Calculated properties

Ca2MgCu3Sn4 in P-4m2, no. 115 | r²SCAN | resistivity times mean free path along worst axis: 27.9 ×10⁻¹⁶ Ω m²
Sc6CrS8 in I4/mmm, no. 139 | r²SCAN | resistivity times mean free path along worst axis: 18.9 ×10⁻¹⁶ Ω m² | spin polarisation of current: -8 %